Compound; Symmetry; System; experiment; Theory; Result
LiLuPdGe; F-43m; -; -; PBEsol; "calculated density 9.297 g/cm³; average distance from each atom to its closest neighbor 2.756 Å; cell length a 6.365 Å; average Pd-site bond length (8 nearest neighbors) 2.756 Å"
orthorhombic silver indium telluride (AgInTe2); Pca21, No. 29; -; AgInTe2 (chalcopyrite, I-42d): density = 6.12 g/cm³ (X-ray); r2SCAN; "calculated density 5.771 g/cm³; average distance from each atom to its closest neighbor 2.763 Å; cell length a 7.909 Å; b lattice parameter 9.186 Å; cell length c 7.571 Å"
orthorhombic MoS4Sn; Pmmn, No. 59; -; -; r²SCAN+D3(BJ); "calculated density 4.620 g/cm³; average distance from each atom to its closest neighbor 2.450 Å; cell length a 3.368 Å; b lattice parameter 11.88 Å; cell length c 6.162 Å; average Mo-site bond length (6 nearest neighbors) 2.423 Å"
C10H6As4Te4; Fmmm; -; -; r²SCAN+D3(BJ); "calculated density 3.347 g/cm³; average distance from each atom to its closest neighbor 1.512 Å; cell length a 7.774 Å; b lattice parameter 11.16 Å; cell length c 21.42 Å; average distance from the Te site to its first coordination shell 1.665 Å"
monoclinic FeNi4Pt2; C2/m, No. 12; -; -; PBEsol; "calculated density 13.39 g/cm³; average distance from each atom to its closest neighbor 2.492 Å; cell length a 8.496 Å; b lattice parameter 2.627 Å; cell length c 7.585 Å; cell angle beta (conventional cell) 94.34 deg"
Zr2VS2Se4; P3m1; -; -; r²SCAN+D3(BJ); "calculated density 4.945 g/cm³; average distance from each atom to its closest neighbor 2.588 Å; cell length a 3.642 Å; cell length c 17.94 Å; average V-site bond length (6 nearest neighbors) 2.546 Å"
monoclinic copper gallium oxide (CuGaO2); C2, No. 5; C2 order; CuGaO2 (R-3m): density = 6.034 g/cm³ (X-ray); PBEsol; "calculated density 6.019 g/cm³; average distance from each atom to its closest neighbor 1.880 Å; cell length a 6.499 Å; b lattice parameter 8.691 Å; cell length c 6.546 Å; cell angle beta (conventional cell) 99.42 deg"
tetragonal As2Ba2Cd2O; I4/mmm, No. 139; -; -; r2SCAN; "calculated density 6.093 g/cm³; average distance from each atom to its closest neighbor 2.634 Å; cell length a 4.677 Å; cell length c 16.58 Å; average Cd-site bond length (2 nearest neighbors) 2.339 Å"
orthorhombic TaW7; Immm, No. 71; -; -; r2SCAN; "calculated density 18.90 g/cm³; average distance from each atom to its closest neighbor 2.737 Å; cell length a 3.183 Å; b lattice parameter 4.500 Å; cell length c 18.01 Å; average distance from the W site to its first coordination shell 2.830 Å"
monoclinic As2CaO8Ti; C2/m, No. 12; -; -; HSE06; "calculated density 3.796 g/cm³; average distance from each atom to its closest neighbor 1.753 Å; cell length a 8.233 Å; b lattice parameter 5.482 Å; cell length c 7.092 Å; cell angle beta (conventional cell) 90.69 deg"
rhombohedral B3InN4; R3m, No. 160; -; -; r2SCAN; "calculated density 5.278 g/cm³; average distance from each atom to its closest neighbor 1.589 Å; cell length a 2.791 Å; cell length c 28.44 Å; average B-site bond length (4 nearest neighbors) 1.649 Å"
tetragonal CaPb2S3; I4/mmm, No. 139; -; -; HSE06; "calculated density 5.960 g/cm³; average distance from each atom to its closest neighbor 2.871 Å; cell length a 4.166 Å; cell length c 17.68 Å; average Pb-site bond length (6 nearest neighbors) 2.966 Å"
orthorhombic AsBi4Sc5; Immm, No. 71; -; -; r2SCAN; "calculated density 7.300 g/cm³; average distance from each atom to its closest neighbor 2.910 Å; cell length a 4.144 Å; b lattice parameter 5.931 Å; cell length c 21.02 Å; average As-site bond length (6 nearest neighbors) 2.846 Å"
rhombohedral Ge3P4Sn; R-3m, No. 166; -; -; r²SCAN+D3(BJ); "calculated density 4.174 g/cm³; average distance from each atom to its closest neighbor 2.366 Å; cell length a 7.404 Å; cell length c 23.15 Å"
antifluorite lithium sulphide; Fm-3m, No. 225; -; density = 1.63 g/cm³ (fluorite, X-ray), a = 5.708 Å (antifluorite); PBEsol; "calculated density 1.687 g/cm³; average distance from each atom to its closest neighbor 2.449 Å; cell length a 5.655 Å; average S-site bond length (8 nearest neighbors) 2.449 Å"
orthorhombic CClN; Imm2, No. 44; -; -; HSE06+D3; "calculated density 1.483 g/cm³; average distance from each atom to its closest neighbor 1.306 Å; cell length a 3.949 Å; b lattice parameter 6.182 Å; cell length c 5.639 Å; average distance from the Cl site to its first coordination shell 1.606 Å"
rhombohedral FeKS3; R-3m, No. 166; -; -; PBEsol; "calculated density 3.049 g/cm³; average distance from each atom to its closest neighbor 2.394 Å; cell length a 6.025 Å; cell length c 19.87 Å; average S-site bond length (2 nearest neighbors) 2.204 Å"
YZn2Tl; Cmcm; -; -; r2SCAN; "calculated density 8.562 g/cm³; average distance from each atom to its closest neighbor 2.701 Å; cell length a 4.561 Å; b lattice parameter 10.75 Å; cell length c 6.709 Å; average Tl-site bond length (11 nearest neighbors) 3.065 Å"
tetragonal Ag2Ca3In; P4/mmm, No. 123; -; -; r2SCAN; "calculated density 4.783 g/cm³; average distance from each atom to its closest neighbor 3.214 Å; cell length a 3.665 Å; cell length c 11.65 Å; average In-site bond length (8 nearest neighbors) 3.331 Å"
orthorhombic Al8AsP7; Fmm2, No. 42; -; -; r2SCAN; "calculated density 2.537 g/cm³; average distance from each atom to its closest neighbor 2.372 Å; cell length a 7.774 Å; b lattice parameter 15.55 Å; cell length c 10.99 Å; average Al-site bond length (4 nearest neighbors) 2.380 Å"
trigonal F2N2O6Zr; P-3m1, No. 164; -; -; r²SCAN+D3(BJ); "calculated density 3.268 g/cm³; average distance from each atom to its closest neighbor 1.415 Å; cell length a 5.102 Å; average N-site bond length (4 nearest neighbors) 1.363 Å"
tetragonal AuIn5S4Se4; P-42m, No. 111; -; -; PBEsol; "calculated density 5.578 g/cm³; average distance from each atom to its closest neighbor 2.509 Å; cell length a 5.639 Å; cell length c 11.38 Å; average Au-site bond length (4 nearest neighbors) 2.504 Å"
monoclinic In6S2Te7; C2/m, No. 12; -; -; r2SCAN; "calculated density 5.947 g/cm³; average distance from each atom to its closest neighbor 2.773 Å; cell length a 20.41 Å; b lattice parameter 4.162 Å; cell length c 14.04 Å; cell angle beta (conventional cell) 129.6 deg"
orthorhombic Al2GeMn; Cmcm, No. 63; spins alternating (001) planes; -; PBEsol; "calculated density 5.232 g/cm³; average distance from each atom to its closest neighbor 2.480 Å"